Simulation summary

## orthorhombic LiScBr4 (Pmc21)
r²SCAN+rVV10 results
net moment: 0.00 μB/atom

## ZrCo3B2 (R-3m)
r²SCAN results
net moment: 0.00 μB/atom

## monoclinic KB3O5 (C2/c)
r²SCAN results
net moment: 0.00 μB/atom

## tetragonal LiScMgPt (P4/nmm)
r²SCAN results
net moment: 0.00 μB/atom

## monoclinic NaLiMn2F6 (Pc)
r²SCAN results
net moment: 0.00 μB/atom

## trigonal MnPtTe2S (P-3m1)
r²SCAN+rVV10 results
net moment: 0.00 μB/atom

## monoclinic RbCrCl3 (P21/c)
r²SCAN+rVV10 results
net moment: 0.00 μB/atom

## orthorhombic ScWB4 (Immm)
GGA-PBE results
net moment: 0.00 μB/atom

## monoclinic (H3O)Cl·H2O (Pm)
r²SCAN+rVV10 results
net moment: 0.00 μB/atom

## rhombohedral KNi3Be2Sb2 (R-3m)
r²SCAN+rVV10 results
net moment: 0.00 μB/atom

## Pb2CuF6 (P21/c)
r²SCAN+rVV10 results
net moment: 0.11 μB/atom

## tetragonal U2PtC2 (I4/mmm)
GGA-PBEsol results
remark: the magnetic order is undecided
net moment: 0.47 μB/atom

## RbAlF4 (P-62m)
r²SCAN results
net moment: 0.00 μB/atom

## tetragonal K2Tl8Se5 (I422)
r²SCAN+rVV10 results
net moment: 0.00 μB/atom

## tetragonal Li5GaSe4 (I-42m)
HSE results
net moment: 0.00 μB/atom

## CuScO3 (R-3)
r²SCAN results
net moment: 0.00 μB/atom

## rhombohedral Nb2Rh6B (R-3m)
r²SCAN results
net moment: 0.00 μB/atom

## cubic BeSO4 (F-43m)
r²SCAN results
net moment: 0.00 μB/atom

## monoclinic CuFeO(PO4) (C2/c)
GGA-PBEsol results
net moment: 0.00 μB/atom

## garnet-type Ca3In2Si3O12
HSE results
net moment: 0.00 μB/atom

## tetragonal TlSrF5 (P4/mmm)
optB86b-vdW results
net moment: 0.00 μB/atom

## orthorhombic NaFeSe2 (Pmc21)
r²SCAN results
net moment: 0.00 μB/atom

## LiFeP2O7 (C2)
PBE+U results
net moment: 0.00 μB/atom

## rhombohedral CoRh3S8 (R-3)
r²SCAN results
net moment: 0.20 μB/atom